HSE06 on r2SCAN geometries gives a Ga atom (bonded to 5 O; to 4 O without the defect; 3.45 Å from the defect) at an O vacancy holding two H (charge +2; as one H on metal and a hydroxyl; the missing O was bonded to 2 In and 1 Ga; nearest metals Ga at 1.9 Å, In at 2.3 Å, In at 2.4 Å, In at 3.4 Å and Ga at 3.5 Å) in amorphous In-Ga oxide (In:Ga = 1:2) (remark: such values missed their lab check; a learned potential made the glass; includes a lasting rearrangement of the glass) a ⁷¹Ga quadrupolar coupling constant C_Q of -12.5 MHz.

LAK on r2SCAN geometries gives a Ga atom (bonded to 5 O; to 4 O without the defect; 3.40 Å from the defect) at an O vacancy (charge +2; the missing O was bonded to 2 Ga and 1 Zn; nearest metals Zn at 2.2 Å, Ga at 2.9 Å, Ga at 3.4 Å, Ga at 3.4 Å and Zn at 3.4 Å) in amorphous GaZnO_x (Ga/Zn = 2/1) (remark: such values missed their lab check; a learned potential made the glass; includes a lasting rearrangement of the glass; the sign means little, as η is near 1) a ⁷¹Ga quadrupolar coupling constant C_Q of -8.5 MHz.